{"compound": "wurtzite AlN", "space_group": "P63mc", "system": "Si on Al's site next to Zn on Al's site, charge +1, spin 1/2, about C1 symmetry, nucleus: Zn with 4 N at 1.95 to 2.22 Å, part of the defect, 2.22 Å from the atom with the most spin", "method": "DD-PBE0 on HSE06 geometries", "quadrupole coupling eQVzz/h of ⁶⁷Zn [MHz]": 51.7, "net spin on the atom (in its Voronoi cell) [electrons]": 0.048}
{"compound": "B4 OZn", "system": "complex formed by Zn-site Cu and Zn-site Mg (Cu_Zn–Mg_Zn), charge +1, spin 1, about C1 symmetry, nucleus: Zn with 4 O at 1.95 to 2.04 Å, 3.31 Å from the atom with the most spin", "method": "HSE", "quadrupole coupling eQVzz/h of ⁶⁷Zn [MHz]": 12.3, "field-gradient asymmetry η": 0.32, "net spin on the atom (in its Voronoi cell) [electrons]": 0.003, "net s spin on the atom (in its PAW sphere) [electrons]": -0.002, "net p spin on the atom (in its PAW sphere) [electrons]": -0.001, "net d spin on the atom (in its PAW sphere) [electrons]": 0.006}
{"compound": "wurtzite GaN", "space_group": "No. 186", "system": "complex formed by N-site F and Ga-site Zn (F_N–Zn_Ga), charge 0, spin 1/2, about C1 symmetry, nucleus: Zn with 3 N at 1.96 to 1.98 Å and 1 F at 2.20 Å, part of the defect, 3.43 Å from the atom with the most spin", "method": "HSE", "remark": "this charge is never the stable one", "quadrupole coupling eQVzz/h of ⁶⁷Zn [MHz]": 53.8, "field-gradient asymmetry η": 0.03, "net spin on the atom (in its Voronoi cell) [electrons]": 0.026, "net s spin on the atom (in its PAW sphere) [electrons]": 0.001, "net p spin on the atom (in its PAW sphere) [electrons]": 0.006, "net d spin on the atom (in its PAW sphere) [electrons]": 0.001}
{"compound": "GaInO₄Zn", "space_group": "No. 10", "system": "complex formed by Zn-site Li and Zn-site Mg (Li_Zn–Mg_Zn), Ga and Zn ordered in rows, charge 0, spin 1/2, about C1 symmetry, nucleus: Zn with 4 O at 1.97 to 2.03 Å, 2.03 Å from the atom with the most spin", "method": "r²SCAN on HSE06 geometries", "quadrupole coupling eQVzz/h of ⁶⁷Zn [MHz]": 12.1, "net spin on the atom (in its Voronoi cell) [electrons]": 0.004}